[optB88-vdW//rev-vdW-DF2] reaction RuF* + H* → Ru* + HF* on Al/Ru-terminated RuAl(110) (remark: the same calculation in rev-vdW-DF2 missed its lab check; the saddle is only one stage's, and another may be higher; DFT didn't follow the whole path): transition-state energy relative to the separately adsorbed reactants = 1.68 eV
[r2SCAN+rVV10//rev-vdW-DF2] reaction RuCp2* + H* → Ru(Cp)* + CpH* on Ru(10-15) precovered with 11.8 H per nm², 1.69 nm² cell (remark: the same calculation in rev-vdW-DF2 missed its lab check on clean surfaces' barriers; an adsorbate's ring lies on the surface, and has nearly left its metal; the barrier may be far too high, as the path may not begin at the reactant's lowest pose; the barrier may be too low, as DFT didn't follow the whole path; DFT didn't follow the whole path): transition-state energy relative to the separately adsorbed reactants = 1.84 eV